DFT results

compound, system, theory, remark, result
bare β-Si3N4(0001), "surface Si atom (bonded to 3 N, and to N of the adsorbate; 0.2 Å below the adsorbate-free surface's top heavy atom; one of 2 alike) beside the adsorbed product of the step Hf(NEtMe)4 → Hf(NEtMe)3* + NEtMe*, coverage 0.67 per nm²", PBEsol ΔSCF on r²SCAN+rVV10 geometries, "its lab check passed, but had no case like this; the surface is metastable, as it has a lower form; the product may have lower forms", binding energy E_b of the silicon 2p3/2 level with respect to the vacuum level of the surface without adsorbates (calibrated to one measured line) 107.16 eV; ΔE_B(Si 2p3/2) relative to the substrate line 0.44 eV
clean (111) surface of copper, "Si atom (bonded to 3 H, and to 2 Cu of the surface; one of 2 alike) of intact adsorbed Si3H8, 1.14 nm⁻² coverage", r²SCAN ΔSCF on r²SCAN+rVV10 geometries, "its lab check passed, but had no case like this; partly dissociated, with a bond stretched by over 18%", Fermi-referenced Si 2p3/2 XPS binding energy calibrated to a single measured peak 99.81 eV
amorphous InGaZnO4 with a surface OH density of 6.9 nm⁻², "Si atom (in Cl4HOSi2; bonded to O, Cl and Si, and to O of the surface) of the adsorbed product of the step O-Si(SiCl3)Cl2* + H2O → O-Si(SiCl3)Cl(OH)* + HCl (earlier: Si2Cl6 binds at O-H and loses Cl as HCl; SiCl3 = trichlorosilyl), 0.86 nm⁻² coverage", PBEsol ΔSCF on r²SCAN+rVV10 geometries, "its lab check passed, but had no case like this; one small patch, and a learned potential made the glass; the surface is metastable, as it has a lower form; the product may have lower forms", binding energy E_b of the silicon 2p3/2 level with respect to the vacuum level of the surface without adsorbates (calibrated to one measured line) 106.57 eV
α-quartz SiO2(0001) surface at a geminal hydroxyl coverage of 9.7 nm⁻², "surface Si atom (bonded to 3 O, and to C of the adsorbate; 1.0 Å below the adsorbate-free surface's top heavy atom) beside reacted CH2 (turned into CH3O (with OH from the slab, on Si)), 0.70 nm⁻² coverage", HSE06 ΔSCF on r²SCAN+rVV10 geometries, "its lab check passed, but had no case like this; other products may be lower", binding energy E_b of the silicon 2p3/2 level with respect to the vacuum level of the surface without adsorbates (calibrated to one measured line) 108.11 eV; ΔE_B(Si 2p3/2) relative to the substrate line -0.62 eV
"hydroxylated monoclinic HfO2(-111), with 2.3 terminal OH and 2.3 bridging OH per nm²", "Si atom (bonded to 3 O and C, and to O of the surface) of intact adsorbed Si(nPr)(OMe)3, coverage 0.76 per nm²", PBEsol ΔSCF on r²SCAN+rVV10 geometries, "its lab check passed, but had no case like this", binding energy E_b of the silicon 2p3/2 level with respect to the vacuum level of the surface without adsorbates (calibrated to one measured line) 106.91 eV
"Si(100)-(2×1) with two H atoms per dimer, one at each end", "surface Si atom (bonded to 3 Si, and to Al of the adsorbate; level with the adsorbate-free surface's top heavy atom) beside the adsorbed product of the step Si-H* + AlCl3 → Si-AlCl2* + HCl, 0.85 nm⁻² coverage", PBEsol ΔSCF on r²SCAN+rVV10 geometries, "its lab check passed, but had no case like this; the product may have lower forms", binding energy E_b of the silicon 2p3/2 level with respect to the vacuum level of the surface without adsorbates (calibrated to one measured line) 104.04 eV; ΔE_B(Si 2p3/2) relative to the substrate line 0.05 eV
(2×1)-reconstructed Si0.5Ge0.5(100) with each dimer atom capped by a single H, "surface Si atom (bonded to Si and 2 Ge, and to Mo of the adsorbate; 0.1 Å below the adsorbate-free surface's top heavy atom) beside the adsorbed product of the step Si-H* + MoO2Cl2 → Si-MoO2Cl* + HCl, 0.82 nm⁻² coverage", PBEsol ΔSCF on r²SCAN+rVV10 geometries, "its lab check passed, but had no case like this; one random arrangement of the alloy; the product may have lower forms", binding energy E_b of the silicon 2p3/2 level with respect to the vacuum level of the surface without adsorbates (calibrated to one measured line) 104.05 eV; ΔE_B(Si 2p3/2) relative to the substrate line -0.03 eV
"clean NiSi(010) (Pnma setting, b the shortest axis)", "surface Si atom (bonded to 4 Ni and Si, and to Si of the adsorbate; 0.1 Å above the adsorbate-free surface's top heavy atom) beside reacted trisilylamine (split into H7NSi3 (on Ni and Si), H (on Si) and H (on Ni)), 0.89 nm⁻² coverage", PBEsol ΔSCF on r²SCAN+rVV10 geometries, "its lab check passed, but had no case like this; the thin slab distorts; the surface is metastable, as it has a lower form; other products may be lower", Fermi-referenced Si 2p3/2 XPS binding energy calibrated to a single measured peak 99.32 eV; ΔE_B(Si 2p3/2) relative to the substrate line -0.44 eV